Calculated properties

According to EAM (force field), PdCo<sub>5</sub> [P-3m1, no. 164] has an incompressibility of 183 GPa.

According to PBEsol, InCdPSe [R3m, no. 160] has an incompressibility of 59 GPa.

According to PET-OMAD-S (machine-learned potential), Sn6Ge2Te3Se5 [I4/mmm] has an incompressibility of 47 GPa.

According to PET-MAD-S 1.6 (machine-learned potential), Sc<sub>8</sub>As<sub>4</sub>SbPSe<sub>2</sub> [C2/m, no. 12] has an incompressibility of 82 GPa.

According to EAM (force field), AuNiPt<sub>4</sub> [P4/mmm, no. 123] has an incompressibility of 217 GPa.

According to MACE-MPA-0 (machine-learned potential), CuNaCsP [P2<sub>1</sub>/m, no. 11] has an incompressibility of 21 GPa.

According to r2SCAN, Mg<sub>4</sub>K<sub>2</sub>Cs<sub>2</sub>Sb<sub>3</sub>As [I4mm, no. 107] has an incompressibility of 20 GPa.

According to SevenNet-l3i5 (machine-learned potential), RuOs<sub>3</sub>Ti<sub>4</sub>Hf<sub>8</sub> [I4/mmm, no. 139] has an incompressibility of 137 GPa.

According to PET-OMat-S (machine-learned potential), Cs2PtCl2Br2 [Pmm2] has an incompressibility of 8 GPa.

According to PBEsol, TiHfAsP [P-3m1, no. 164] has an incompressibility of 142 GPa.

According to PET-MAD-S 1.6 (machine-learned potential), Cu<sub>2</sub>AuPd<sub>2</sub> [C2/m, no. 12] has an incompressibility of 146 GPa.

At the PBEsol level, In<sub>2</sub>Hf<sub>6</sub>N [P-3m1, no. 164] shows an incompressibility of 128 GPa.